DFT results

Within LAK on r²SCAN geometries, a Zn atom (bonded to 4 O; 3.27 Å from the defect) at interstitial H (charge +1; as a hydroxyl; nearest metals In at 2.6 Å, Ga at 2.7 Å, Zn at 2.7 Å, Zn at 2.8 Å and Ga at 3.0 Å) in amorphous form of InGaZnO4 (remark: such values missed their lab check; a learned potential made the glass) is found to have a ⁶⁷Zn NMR quadrupolar coupling parameter C_Q of 15.9 MHz.